Calculated properties

When the point defect V_Al in theta-aluminum oxide in C2/m (charge +1, spin 1, on the Al site with 4 O at a mean 1.77 Å, about C1 symmetry, nucleus: Al with 6 O at 1.84 to 2.00 Å, 1.89 Å from the atom with the most spin, mean of 2 alike) is calculated with r²SCAN on HSE06 geometries (remark: the state is in doubt), the e²qQ/h of ²⁷Al is 3.30 MHz and the ∫(ρ↑ − ρ↓) dV over the atom's Voronoi cell is -0.006 electrons. We ran PBEsol on HSE06 geometries on the point defect As_N in wurtzite aluminum nitride in P6₃mc (charge +3, spin 1/2, about C1 symmetry, nucleus: Al with 4 N at 1.87 to 1.97 Å, 3.13 Å from the atom with the most spin) and found that its e²qQ/h of ²⁷Al is 8.00 MHz and its ∫(ρ↑ − ρ↓) dV over the atom's Voronoi cell is 0.005 electrons.